DFT results

| crystal | space group | case | method | remark | result |
|---|---|---|---|---|---|
| ZrTi2O6 | C2 | -1.5% biaxial strain in the (100) plane | CHGNet 0.3.0 (machine-learned potential) | - | energy difference ΔE with respect to the unstrained lattice 0.617 meV/atom; mean in-plane stress σ∥ (positive = tensile) -0.312 GPa |
| Be2MgZn2O5 | Cm | under biaxial strain of +3% in the (001) plane, other dimensions fixed | PBEsol | - | energy difference ΔE with respect to the unstrained lattice 17.24 meV/atom; mean in-plane stress σ∥ (positive = tensile) 9.382 GPa |
| SnC | P6_3mc | +3% [1-100] uniaxial strain | PET-OMat-S (machine-learned potential) | - | energy difference ΔE with respect to the unstrained lattice 10.10 meV/atom; stress along the uniaxial loading direction (positive for tension) 6.582 GPa |
| Ag3Ni2In | P-6m2 | +2% isotropic strain within the (0001) plane | PBEsol | doubtful | energy difference ΔE with respect to the unstrained lattice 6.722 meV/atom |
| Ni2GeSi | Pmc21 | +1% biaxial strain in the (010) plane, other dimensions held | PET-MAD-S 1.6 (machine-learned potential) | - | energy difference ΔE with respect to the unstrained lattice 2.746 meV/atom; mean in-plane stress σ∥ (positive = tensile) 3.388 GPa |
| KLaNb2O6 | P4/mmm | strained +1.8% in shear between [001] and [100] | PET-MAD-S 1.6 (machine-learned potential) | - | energy difference ΔE with respect to the unstrained lattice 0.952 meV/atom; σ_shear 1.231 GPa |
| K2Na2OI2 | I4/mmm | +3.6% shear strain between [100] and [001] | r2SCAN | - | energy difference ΔE with respect to the unstrained lattice 0.760 meV/atom; σ_shear 0.220 GPa |
| NbVO5 | Cm | +2.4% biaxial strain in the (010) plane, other dimensions held | PBEsol | - | energy difference ΔE with respect to the unstrained lattice 10.70 meV/atom |
| Cu2AlGaO4 | Imm2 | -1% biaxial strain in the (001) plane | PBEsol | - | energy difference ΔE with respect to the unstrained lattice 3.121 meV/atom; mean in-plane stress σ∥ (positive = tensile) -4.568 GPa |
| Sb2Te3 | R-3m | -1.5% isotropic strain within the (0001) plane | PBE+D3(BJ) | - | energy difference ΔE with respect to the unstrained lattice 3.270 meV/atom; mean in-plane stress σ∥ (positive = tensile) -1.047 GPa |
| δ′-NbN | P63/mmc | +1.6% uniaxial strain along [0001] | PET-MAD-S 1.6 (machine-learned potential) | - | energy difference ΔE with respect to the unstrained lattice 4.845 meV/atom; stress along the uniaxial loading direction (positive for tension) 9.282 GPa |
| 51R-SiC | - | +1.5% [0001] uniaxial strain | Tersoff (force field) | - | energy difference ΔE with respect to the unstrained lattice 3.862 meV/atom; stress along the uniaxial loading direction (positive for tension) 8.110 GPa |
| wurtzite HgTe | - | +2.4% isotropic strain within the (11-20) plane | SevenNet-l3i5 (machine-learned potential) | - | energy difference ΔE with respect to the unstrained lattice 6.949 meV/atom; mean in-plane stress σ∥ (positive = tensile) 1.264 GPa |
| PbSnSSe | Pmm2 | strained +2.4% in shear between [100] and [010] | PBEsol | doubtful | energy difference ΔE with respect to the unstrained lattice 0.563 meV/atom; σ_shear 0.324 GPa |
| ZnCdW2O8 | P2 | +1.6% uniaxial strain along [100], other dimensions held | r2SCAN | - | energy difference ΔE with respect to the unstrained lattice 1.779 meV/atom; stress along the uniaxial loading direction (positive for tension) 3.326 GPa |
| HfNbS4 | - | sheet, +2% biaxial strain in its plane | PET-OMAD-S (machine-learned potential) | - | energy difference ΔE with respect to the unstrained lattice 7.620 meV/atom; average in-plane stress σ2D (+ tensile, − compressive) 1.708 N/m |
| TaTi3Si3Ge | Pmm2 | under biaxial strain of +2.4% in the (001) plane, other dimensions fixed | MACE-MPA-0 (machine-learned potential) | - | energy difference ΔE with respect to the unstrained lattice 13.02 meV/atom; mean in-plane stress σ∥ (positive = tensile) 5.325 GPa |
| CuO | P4_2/mmc | -4.5% isotropic strain within the (001) plane | CHGNet 0.3.0 (machine-learned potential) | - | energy difference ΔE with respect to the unstrained lattice 18.55 meV/atom; mean in-plane stress σ∥ (positive = tensile) -6.158 GPa |
| RhIrO4 | Cmmm | +1.6% uniaxial strain along [001], other dimensions held | MACE-MPA-0 (machine-learned potential) | - | energy difference ΔE with respect to the unstrained lattice 3.926 meV/atom; stress along the uniaxial loading direction (positive for tension) 7.021 GPa |
| W7Nb | P-4m2 | +1.6% [100] uniaxial strain, lateral dimensions fixed | GFN1-xTB (tight binding) | - | energy difference ΔE with respect to the unstrained lattice 8.599 meV/atom; stress along the uniaxial loading direction (positive for tension) 9.352 GPa |
| Ti3VO8 | Cm | -0.5% isotropic strain within the (001) plane | MACE-MPA-0 (machine-learned potential) | - | energy difference ΔE with respect to the unstrained lattice 0.319 meV/atom; mean in-plane stress σ∥ (positive = tensile) -0.798 GPa |
| Sc2TaVO8 | I-4 | -3% isotropic strain within the (001) plane | MACE-MPA-0 (machine-learned potential) | - | energy difference ΔE with respect to the unstrained lattice 24.43 meV/atom; mean in-plane stress σ∥ (positive = tensile) -11.99 GPa |
| NiO | - | sheet, biaxial strain ε∥ = -0.75% | CHGNet 0.3.0 (machine-learned potential) | - | energy difference ΔE with respect to the unstrained lattice 0.945 meV/atom; average in-plane stress σ2D (+ tensile, − compressive) -0.548 N/m |
| WMoPt3Al7 | P312 | -4.5% isotropic strain within the (11-20) plane | PET-OMat-S (machine-learned potential) | - | energy difference ΔE with respect to the unstrained lattice 52.08 meV/atom; mean in-plane stress σ∥ (positive = tensile) -12.51 GPa |
| Ga2AlInAs3Sb | Pmm2 | under biaxial strain of -4.5% in the (010) plane, other dimensions fixed | MACE-MPA-0 (machine-learned potential) | - | energy difference ΔE with respect to the unstrained lattice 47.52 meV/atom; mean in-plane stress σ∥ (positive = tensile) -7.112 GPa |
| B2 LuAu | - | +3% isotropic strain within the (001) plane | r2SCAN | doubtful | energy difference ΔE with respect to the unstrained lattice 12.46 meV/atom |
| MgGeN2 | P3m1 | +3% [0001] uniaxial strain | PBEsol | - | energy difference ΔE with respect to the unstrained lattice 8.246 meV/atom; stress along the uniaxial loading direction (positive for tension) 7.388 GPa |
| Hf2ZrTiO8 | I-42m | +1.6% uniaxial strain along [100], other dimensions held | PBE | - | energy difference ΔE with respect to the unstrained lattice 2.395 meV/atom; stress along the uniaxial loading direction (positive for tension) 4.713 GPa |
| L12 Fe3Ni | Pm-3m | under biaxial strain of -3.6% in the (111) plane, other dimensions fixed | PET-OMat-S (machine-learned potential) | - | energy difference ΔE with respect to the unstrained lattice 47.53 meV/atom; mean in-plane stress σ∥ (positive = tensile) -26.66 GPa |
| ScInAl4N6 | Cm | -1.5% biaxial strain in the (001) plane | PBE | - | energy difference ΔE with respect to the unstrained lattice 6.206 meV/atom; mean in-plane stress σ∥ (positive = tensile) -5.543 GPa |
| Y2O2Te | I4/mmm | +2% isotropic strain within the (001) plane | CHGNet 0.3.0+D3(BJ) (machine-learned potential) | - | energy difference ΔE with respect to the unstrained lattice 7.481 meV/atom; mean in-plane stress σ∥ (positive = tensile) 3.129 GPa |
| WMo2 | C2/m | -1% isotropic strain within the (001) plane | EAM (force field) | - | energy difference ΔE with respect to the unstrained lattice 5.045 meV/atom; mean in-plane stress σ∥ (positive = tensile) -5.201 GPa |